Simulation summary

Formula & Symmetry & Theory & Result \\
\hline
Sc4Pd7Ge6 & Im-3m & r2SCAN & nearest neighbours (Pd–Ge) 2.57 Å; nearest neighbours (Sc–Pd) 2.92 Å \\
Cs2PdF5 & P4/mmm & r2SCAN & nearest neighbours (Pd–F) 1.96 Å; nearest neighbours (Cs–F) 3.14 Å \\
HfFeGe & I4/mmm & r2SCAN & nearest neighbours (Fe–Ge) 2.55 Å; nearest neighbours (Hf–Ge) 2.71 Å \\
Ni2(SO4)3 & R-3 & r2SCAN+U & nearest neighbours (S–O) 1.45 Å; nearest neighbours (Ni–O) 1.93 Å \\
K$_2$GaB$_5$O$_{10}$·4H$_2$O & C222$_1$, orthorhombic & r2SCAN & nearest neighbours (H–O) 0.96 Å; nearest neighbours (B–O) 1.34 Å; nearest neighbours (Ga–O) 1.82 Å; nearest neighbours (K–O) 2.72 Å \\
Mn$_2$ZnGe & P4/mmm, tetragonal & r2SCAN & nearest neighbours (Mn–Ge) 2.68 Å; nearest neighbours (Mn–Zn) 2.68 Å \\
BaMnRuO$_6$ & P312, trigonal & r2SCAN+U & nearest neighbours (Mn–O) 1.89 Å; nearest neighbours (Ru–O) 1.91 Å; nearest neighbours (Ba–O) 2.68 Å \\
Au6Zn & R-3m & r2SCAN & nearest neighbours (Au–Zn) 2.74 Å; nearest neighbours (Au–Au) 2.76 Å \\
NiAu$_2$GaO$_4$ & P$\bar{3}$m1, trigonal & r2SCAN+U & nearest neighbours (Au–O) 1.99 Å; nearest neighbours (Ga–O) 1.99 Å; nearest neighbours (Ni–O) 2.00 Å \\
Zr$_2$RhZn & P4/mmm, tetragonal & r2SCAN & nearest neighbours (Zr–Rh) 2.86 Å; nearest neighbours (Zr–Zn) 2.86 Å \\
SrInTaO$_5$ & C2/c, monoclinic & r2SCAN & nearest neighbours (Ta–O) 1.97 Å; nearest neighbours (In–O) 2.03 Å; nearest neighbours (Sr–O) 2.61 Å \\
RbKPbF6 & P-31c & r2SCAN & nearest neighbours (Pb–F) 2.08 Å; nearest neighbours (K–F) 2.66 Å; nearest neighbours (Rb–F) 2.83 Å \\
Li2PdTeO6 & R3 & r2SCAN & nearest neighbours (Te–O) 1.94 Å; nearest neighbours (Li–O) 2.00 Å; nearest neighbours (Pd–O) 2.00 Å \\
EuCsAsS3 & P21/c & r2SCAN+rVV10 & nearest neighbours (As–S) 2.24 Å; nearest neighbours (Eu–S) 2.93 Å; nearest neighbours (Cs–S) 3.48 Å \\
Na$_2$YSbTe$_4$ & P2/m, monoclinic & r2SCAN+rVV10 & nearest neighbours (Sb–Te) 3.07 Å; nearest neighbours (Y–Te) 3.08 Å; nearest neighbours (Na–Te) 3.21 Å \\
MnNiPd$_3$ & Cmcm, orthorhombic & r2SCAN & nearest neighbours (Mn–Pd) 2.63 Å; nearest neighbours (Ni–Pd) 2.63 Å \\